1. alpha-quartz SiO2 (space group P3221), As on Si's site next to a vacancy of O, net spin 1 μB at charge +2 and 0 μB at charge +1, in a metastable form at charge +1: r²SCAN (remark: it has rearranged away from the named sites; an unsure charge correction; such values missed their lab check) effective phonon frequency ħΩ for charge state +2 in the +2/+1 configuration coordinate diagram 30 meV, structural relaxation energy of the q = +1 state from the atomic positions of the q = +2 state 1.25 eV, Huang–Rhys factor in charge state +1, starting from the geometry of charge state +2 30, effective phonon frequency ħΩ for charge state +1 in the +2/+1 configuration coordinate diagram 33 meV, full width at half maximum of the emission band at 0 K for electron capture at charge +2 0.64 eV
2. zinc monoxide, Li_Zn defect, net spin 1 μB at charge 0 and 0 μB at charge -1: HSE (remark: this level is far from its measurements; such values missed their lab check) effective phonon frequency ħΩ for charge state 0 in the 0/-1 configuration coordinate diagram 20 meV, structural relaxation energy of the q = -1 state from the atomic positions of the q = 0 state 0.96 eV, Huang–Rhys factor in charge state -1, starting from the geometry of charge state 0 24, effective phonon frequency ħΩ for charge state -1 in the 0/-1 configuration coordinate diagram 35 meV, full width at half maximum of the emission band at 0 K for electron capture at charge 0 0.49 eV
3. monoclinic hafnium(IV) oxide, Sr_Hf defect, net spin 0 μB at charge 0 and 1 μB at charge -1, in a metastable form at charge -1: r²SCAN (remark: one charge is never the lowest (negative U); one vibration describes it poorly; such values missed their lab check) effective phonon frequency ħΩ for charge state 0 in the 0/-1 configuration coordinate diagram 50 meV, Huang–Rhys factor in charge state -1, starting from the geometry of charge state 0 110, effective phonon frequency ħΩ for charge state -1 in the 0/-1 configuration coordinate diagram 35 meV
4. α-aluminum(III) oxide, Br_O defect, net spin 1 μB at charge +2 and 0 μB at charge +1, in a metastable form at charge +2: r²SCAN (remark: one charge is never the lowest (negative U); one charge would lose its carrier to a band; such values missed their lab check) effective phonon frequency ħΩ for charge state +2 in the +2/+1 configuration coordinate diagram 28 meV, structural relaxation energy of the q = +1 state from the atomic positions of the q = +2 state 0.96 eV, Huang–Rhys factor in charge state +1, starting from the geometry of charge state +2 17, effective phonon frequency ħΩ for charge state +1 in the +2/+1 configuration coordinate diagram 42 meV, full width at half maximum of the emission band at 0 K for electron capture at charge +2 0.65 eV
5. indium gallium zinc oxide (space group P2/m), Oᵢ defect, with its cations ordered, net spin 1 μB at charge +1 and 0 μB at charge 0: HSE (remark: such values missed their lab check) effective phonon frequency ħΩ for charge state +1 in the +1/0 configuration coordinate diagram 30 meV, structural relaxation energy of the q = 0 state from the atomic positions of the q = +1 state 1.50 eV, Huang–Rhys factor in charge state 0, starting from the geometry of charge state +1 41, effective phonon frequency ħΩ for charge state 0 in the +1/0 configuration coordinate diagram 33 meV, full width at half maximum of the emission band at 0 K for electron capture at charge +1 0.58 eV
6. ordered Hf₀.₅Zr₀.₅O₂ (space group Pc), Ga_Hf defect, net spin 2 μB at charge +1 and 1 μB at charge 0, in a metastable form at charge +1: HSE (remark: the same atoms are lower as another defect; such values missed their lab check) effective phonon frequency ħΩ for charge state +1 in the +1/0 configuration coordinate diagram 26 meV, structural relaxation energy of the q = 0 state from the atomic positions of the q = +1 state 1.25 eV, Huang–Rhys factor in charge state 0, starting from the geometry of charge state +1 36, effective phonon frequency ħΩ for charge state 0 in the +1/0 configuration coordinate diagram 29 meV, full width at half maximum of the emission band at 0 K for electron capture at charge +1 0.53 eV
7. monoclinic ZrO2 (space group P21/c), Si on Zr's site, net spin 1 μB at charge +1 and 0 μB at charge 0, in a metastable form at charge 0: HSE (remark: it has rearranged away from the named sites; such values missed their lab check) effective phonon frequency ħΩ for charge state +1 in the +1/0 configuration coordinate diagram 34 meV, structural relaxation energy of the q = 0 state from the atomic positions of the q = +1 state 1.54 eV, Huang–Rhys factor in charge state 0, starting from the geometry of charge state +1 39, effective phonon frequency ħΩ for charge state 0 in the +1/0 configuration coordinate diagram 36 meV, full width at half maximum of the emission band at 0 K for electron capture at charge +1 0.62 eV
8. β-trisilicon tetranitride, Zn_Si defect, net spin 2 μB at charge 0 and 1 μB at charge -1: HSE (remark: such values missed their lab check) effective phonon frequency ħΩ for charge state 0 in the 0/-1 configuration coordinate diagram 52 meV, structural relaxation energy of the q = -1 state from the atomic positions of the q = 0 state 0.75 eV, Huang–Rhys factor in charge state -1, starting from the geometry of charge state 0 10, effective phonon frequency ħΩ for charge state -1 in the 0/-1 configuration coordinate diagram 64 meV, full width at half maximum of the emission band at 0 K for electron capture at charge 0 0.60 eV
9. bixbyite In2O3 (space group Ia-3), Sc on In's site, on the In site with 6 O neighbours at a mean 2.19 Å, net spin 1 μB at charge +1 and 0 μB at charge 0: DD-r2SCAN (remark: such values missed their lab check) effective phonon frequency ħΩ for charge state +1 in the +1/0 configuration coordinate diagram 27 meV, structural relaxation energy of the q = 0 state from the atomic positions of the q = +1 state 1.31 eV, Huang–Rhys factor in charge state 0, starting from the geometry of charge state +1 35, effective phonon frequency ħΩ for charge state 0 in the +1/0 configuration coordinate diagram 35 meV, full width at half maximum of the emission band at 0 K for electron capture at charge +1 0.53 eV
10. wurtzite GaN (space group P63mc), In on Ga's site next to a vacancy of N, net spin 0 μB at charge +3 and 1 μB at charge +2: r²SCAN (remark: one charge would lose its carrier to a band; such values missed their lab check) effective phonon frequency ħΩ for charge state +3 in the +3/+2 configuration coordinate diagram 15 meV, structural relaxation energy of the q = +2 state from the atomic positions of the q = +3 state 0.80 eV, Huang–Rhys factor in charge state +2, starting from the geometry of charge state +3 40, effective phonon frequency ħΩ for charge state +2 in the +3/+2 configuration coordinate diagram 17 meV, full width at half maximum of the emission band at 0 K for electron capture at charge +3 0.37 eV
11. hafnon (hafnium(IV) silicate), Al_Si defect, net spin 1 μB at charge 0 and 0 μB at charge -1: HSE (remark: the same atoms are lower as another defect; such values missed their lab check) effective phonon frequency ħΩ for charge state 0 in the 0/-1 configuration coordinate diagram 28 meV, structural relaxation energy of the q = -1 state from the atomic positions of the q = 0 state 1.35 eV, Huang–Rhys factor in charge state -1, starting from the geometry of charge state 0 34, effective phonon frequency ħΩ for charge state -1 in the 0/-1 configuration coordinate diagram 34 meV, full width at half maximum of the emission band at 0 K for electron capture at charge 0 0.60 eV
12. zinc-blende Si₀.₅Ge₀.₅ (space group F4̄3m), Ni_Si defect, an ordered alloy, net spin 1 μB at charge +1 and 2 μB at charge 0: HSE (remark: the same atoms are lower as another defect; the spin is unsure; such values missed their lab check) effective phonon frequency ħΩ for charge state +1 in the +1/0 configuration coordinate diagram 13 meV, structural relaxation energy of the q = 0 state from the atomic positions of the q = +1 state 0.07 eV, Huang–Rhys factor in charge state 0, starting from the geometry of charge state +1 5.0, effective phonon frequency ħΩ for charge state 0 in the +1/0 configuration coordinate diagram 14 meV, full width at half maximum of the emission band at 0 K for electron capture at charge +1 0.08 eV
13. beta-gallium sesquioxide, Hg_Ga defect, on the Ga site with 6 O neighbours at a mean 2.00 Å, net spin 2 μB at charge +1 and 1 μB at charge 0: r²SCAN (remark: such values missed their lab check) effective phonon frequency ħΩ for charge state +1 in the +1/0 configuration coordinate diagram 30 meV, structural relaxation energy of the q = 0 state from the atomic positions of the q = +1 state 0.73 eV, Huang–Rhys factor in charge state 0, starting from the geometry of charge state +1 18, effective phonon frequency ħΩ for charge state 0 in the +1/0 configuration coordinate diagram 31 meV, full width at half maximum of the emission band at 0 K for electron capture at charge +1 0.45 eV
14. indium monophosphide, Li_In defect, net spin 1 μB at charge -1 and 0 μB at charge -2: HISS (remark: such values missed their lab check) effective phonon frequency ħΩ for charge state -1 in the -1/-2 configuration coordinate diagram 14 meV, structural relaxation energy of the q = -2 state from the atomic positions of the q = -1 state 0.54 eV, Huang–Rhys factor in charge state -2, starting from the geometry of charge state -1 26, effective phonon frequency ħΩ for charge state -2 in the -1/-2 configuration coordinate diagram 20 meV, full width at half maximum of the emission band at 0 K for electron capture at charge -1 0.23 eV